Calculated properties

At the DFT (r2SCAN) level, K4Rh3IrSe8 (space group R-3m) shows a 4p orbital population per Se atom (occupied states) of 4.6 and a centroid of the occupied Se 4p PDOS (E_VBM = 0) of -3.09 eV.

At the DFT (r2SCAN) level, yttrium ruthenium platinum germanide (Y₂RuPt₃Ge₄) (space group P4̄m2, #115) shows a 4d orbital population per Y atom (occupied states) of 2.0, an Y 4d-band center vs. E_F (occupied states) of -2.87 eV, a 4d orbital population per Ru atom (occupied states) of 7.5, a Ru 4d-band center vs. E_F (occupied states) of -2.40 eV, a 5d orbital population per Pt atom (occupied states) of 8.9 and a Pt 5d-band center vs. E_F (occupied states) of -4.33 eV.

At the DFT (r2SCAN) level, RhIr3Ge4 (space group Pm) shows a 4d orbital population per Rh atom (occupied states) of 8.4, a Rh 4d-band center vs. E_F (occupied states) of -2.66 eV, a 5d orbital population per Ir atom (occupied states) of 8.1, an Ir 5d-band center vs. E_F (occupied states) of -2.95 eV, a 4s orbital population per Ge atom (occupied states) of 1.4 and a Ge 4s-band center vs. E_F (occupied states) of -9.27 eV.

At the DFT (r2SCAN) level, bismuth magnesium zinc oxide (Bi₃MgZn₂O₈) (space group P1̄, #2) shows a 6s orbital population per Bi atom (occupied states) of 1.6, a Bi 6s-band center vs. E_F (occupied states) of -9.31 eV, a 6p orbital population per Bi atom (occupied states) of 1.4, a Bi 6p-band center vs. E_F (occupied states) of -4.73 eV, a 3d orbital population per Zn atom (occupied states) of 9.9 and a Zn 3d-band center vs. E_F (occupied states) of -5.86 eV.

According to r2SCAN+rVV10, SrTe2 (space group I4/mcm) has a 5s orbital population per Te atom (occupied states) of 1.9, a centroid of the occupied Te 5s PDOS (E_VBM = 0) of -11.35 eV, a 5p orbital population per Te atom (occupied states) of 4.7 and a centroid of the occupied Te 5p PDOS (E_VBM = 0) of -2.86 eV.

According to r2SCAN+rVV10, thallium bismuth uranium selenide (Tl₃Bi₃USe₈) (space group R3̄m, #166) has a 6s orbital population per Tl atom (occupied states) of 1.9, a centroid of the occupied Tl 6s PDOS (E_VBM = 0) of -4.67 eV, a 6p orbital population per Tl atom (occupied states) of 1.0, a 6s orbital population per Bi atom (occupied states) of 2.0, a centroid of the occupied Bi 6s PDOS (E_VBM = 0) of -10.41 eV and a 6p orbital population per Bi atom (occupied states) of 2.3.

According to DFT (r2SCAN), Ag₃Au₄Ga₂ intermetallic (space group C2/m, #12) has a 4d orbital population per Ag atom (occupied states) of 9.8, an Ag 4d-band center vs. E_F (occupied states) of -4.78 eV, a 5d orbital population per Au atom (occupied states) of 9.7, an Au 5d-band center vs. E_F (occupied states) of -4.78 eV, a 4s orbital population per Ga atom (occupied states) of 1.4 and a Ga 4s-band center vs. E_F (occupied states) of -6.74 eV.

At the DFT (r2SCAN) level, V₂Rh₃Pt₄ intermetallic (space group C2/m, #12) shows a 3d orbital population per V atom (occupied states) of 3.8, a V 3d-band center vs. E_F (occupied states) of -2.26 eV, a 4d orbital population per Rh atom (occupied states) of 8.2, a Rh 4d-band center vs. E_F (occupied states) of -2.94 eV, a 5d orbital population per Pt atom (occupied states) of 8.9 and a Pt 5d-band center vs. E_F (occupied states) of -4.03 eV.